1. Zn2SiO4 in non-crystalline form, reaction Si-O + CH3OH → Si-OCH3 + H-O of one molecule with one Si-O bond, TS, representative 1.62 Å bond, attacked Si with 4 O neighbours, leaving O with 1 Si + 2 Zn neighbours at 120° and 141° to the bond: r²SCAN+rVV10 (remark: a learned potential made the glass; other bonds change too; leaves out any barrier to the bond's final parting) d(Si–O) between the attacked and leaving atoms 1.68 Å, interatomic distance from the attacked Si center to the O of the reacting molecule 2.66 Å, distance d(O–H) between the molecule's O and the H being transferred 1.44 Å, distance between the leaving O and the transferred H 1.04 Å
2. borosilicate glass (BSG) with 4 B atoms per 15 Si atoms (Si30B8O72 cell), reaction Si-O + NH3 → Si-NH2 + H-O of one molecule with one Si-O bond, reactant geometry with the molecule by one typical bond, r(Si–O) = 1.61 Å, θ(Si–O–Si) = 148°, CN(attacked Si) = 4 O, CN(leaving O) = 2 Si: r²SCAN+rVV10 (remark: the glass is a bond-switching model) d(Si–O) between the attacked and leaving atoms 1.61 Å, interatomic distance from the attacked Si center to the N of the reacting molecule 5.21 Å, distance d(N–H) between the molecule's N and the H being transferred 1.02 Å, distance between the leaving O and the transferred H 4.46 Å